Computed values

YMg14Hf (Amm2) | r²SCAN | resistivity × MFP, worst axis 34.5 ×10⁻¹⁶ Ω m²
Cs2La2Ti3O10 (Fmm2) | r²SCAN | me* 0.79 m₀
PtPd8 (I4/mmm, No. 139) | r²SCAN | Pd-projected spin moment magnitude from a calculation with spin-orbit coupling 0.37 μB | Pt-projected spin moment magnitude from a calculation with spin-orbit coupling 0.41 μB | net spin moment with SOC 3.18 μB per formula unit
NpTl2KCl8 (P2/m, No. 10) | r2SCAN+rVV10 | Np 5f orbital occupancy per atom 3.8 | barycentre of the filled part of the Np 5f band referenced to the Fermi energy -1.09 eV | Cl 3p orbital occupancy per atom 5.4 | barycentre of the filled part of the Cl 3p band referenced to the Fermi energy -2.41 eV
Pt3CeSi (P4mm, No. 99) | r²SCAN | formation energy -1.15 eV per atom
GaTiZr (P4/nmm, No. 129) | r²SCAN | Zr 4d orbital occupancy per atom 3.0 | barycentre of the filled part of the Zr 4d band referenced to the Fermi energy -1.33 eV | Ti 3d orbital occupancy per atom 2.9 | barycentre of the filled part of the Ti 3d band referenced to the Fermi energy -1.20 eV | Ga 4s orbital occupancy per atom 1.2 | barycentre of the filled part of the Ga 4s band referenced to the Fermi energy -6.46 eV
Er2SmCs3S6 (C2/m, No. 12) | r2SCAN+rVV10 | formation energy -2.17 eV per atom
TlSn2Cl5 (I4/mcm) | r2SCAN+rVV10 | formation energy -1.24 eV per atom